triclinic CrSr2N3 (P-1), neutral chromium vacancy, Cr-rich regime by r2SCAN -> formation energy E_f 4.91 eV
cubic ruthenium oxide (RuO2) (Pa-3), neutral ruthenium vacancy, Ru-rich regime by r2SCAN -> formation energy E_f 4.30 eV